DFT results

| crystal | symmetry | theory | result |
|---|---|---|---|
| orthorhombic BaPd2In5 | Immm | r2SCAN | number of electrons in occupied 5p states per In atom 2.1; indium 5p band centre (filled states only, Fermi level at zero) -2.98 eV |
| monoclinic C8H6MoO3 | P21/c | r2SCAN + SOC | valence-band spin-splitting energy 0.00 meV; k-linear spin-splitting coefficient of the valence band 0.00 eV Å; conduction-band spin splitting 0.00 meV; spin-splitting coefficient α for conduction electrons 0.00 eV Å |